Simulation summary

## rhombohedral LaFeO3 in R-3c, (10-14) surface
r²SCAN+U results
cation-site CO adsorption energy: -0.32 eV

## Sc<sub>4</sub>V<sub>2</sub>O<sub>9</sub>(01-12) surface in #165
r²SCAN+U results
cation-site CO adsorption energy: -0.88 eV

## Sr<sub>5</sub>Mn<sub>5</sub>O<sub>13</sub>(110) surface in #83
r2SCAN results
cation-site CO adsorption energy: -0.24 eV

## Sc<sub>3</sub>RhO<sub>6</sub>(0001) surface in #148
r2SCAN results
cation-site CO adsorption energy: -2.32 eV

## Sr<sub>3</sub>(BO<sub>3</sub>)<sub>2</sub>(11-20) surface in #167, on: cation
r2SCAN results
cation-site CO adsorption energy: -0.39 eV

## Mn3WO6 in R-3, (01-12) surface, on: cation
r²SCAN+U results
cation-site CO adsorption energy: -0.56 eV

## Gd<sub>3</sub>FeO<sub>6</sub>(110) surface in #36, on: cation
r²SCAN+U results
cation-site CO adsorption energy: -0.37 eV

## neodymium orthoferrite (NdFeO<sub>3</sub>), (121) facet, on: cation
r²SCAN+U results
cation-site CO adsorption energy: -0.37 eV